First-principles data

non-crystalline In-Ga oxide of metal composition In:Ga = 1:5, O atom (bonded to 1 In and 2 Ga; 3.76 Å from the defect) at interstitial H (charge +1; as a hydroxyl; nearest metals Ga at 2.4 Å, Ga at 2.5 Å, In at 2.7 Å, Ga at 2.8 Å and Ga at 3.0 Å) by r²SCAN (remark: such values missed their lab check; a learned potential made the glass) → quadrupole coupling C_Q of ¹⁷O 4.00 MHz, field-gradient asymmetry η 0.41
O on Te's site beside a vacancy of Te in the same plane in free-standing monolayer 2H-MoTe2 by HSE06 (remark: not checked against measurements) → binding energy (positive if they attract) (between neutral defects) 0.05 eV
dissociation of gaseous CH3CF2CH3 into CH3CF2 and CH3, parent molecule: 2,2-difluoropropane by ωB97M-V//ωB97X-D3(BJ) (remark: not checked against measurements) → bond dissociation energy at 0 K 4.10 eV
pyrite-type OsO2, r2SCAN structure by HSE06 + Boltzmann transport with a constant mean free path (remark: the same calculation in r2SCAN missed its lab check) → apparent carrier density from the size of the mean Hall coefficient at 295 K 0.882 ×10²² cm⁻³, Hall mobility at 295 K per nm of mean free path 4.30 cm²/(V s)
bare Co(0001), (benzene)(1,3-cyclohexadiene)ruthenium adsorbed, 0.84 nm² cell by r2SCAN+rVV10 (remark: crowded by its periodic images; the adsorbed molecule has a nearly broken bond) → molecular adsorption energy (negative if bound) -2.34 eV
step Al(CH3CH(CH2)CH3)* → Al* + CH3CH(CH2)CH3* on the (110) face of CoAl, Al/Co-terminated by rev-vdW-DF2 (remark: this method puts whole depositions too far uphill) → reaction energy (each species adsorbed separately) 0.54 eV
ZnGaInO4 (space group P2/m, No. 10), complex formed by Ga-site Si and an O vacancy, with its cations ordered, on the O site with 2 Ga + 2 Zn neighbours at a mean 1.99 Å, net spin 1 μB at charge +2 and 0 μB at charge +1, in a metastable form at charge +2 by r2SCAN + one-dimensional multiphonon theory with HSE06 coupling (remark: one charge is never the lowest (negative U); the pair isn't bound at some charges; other routes probably dominate; depends on where the coupling is taken; such values missed their lab check badly, and real capture can be far faster) → direct multiphonon capture cross-section at 300 K (hole capture at charge +1) 2e-20 cm²
OH-terminated amorphous Al2O3 (7.2 OH nm⁻²), reaction SiH3Me → SiH2Me* + H* (SiH3Me = methylsilane), 1.11 nm² cell by ωB97M-V//r2SCAN+rVV10 (remark: r2SCAN+rVV10 missed its lab check on barriers; includes a surface proton's move; one patch of a glass that a learned potential made; the slab has a lower form) → activation barrier (from the adsorbed state) 1.13 eV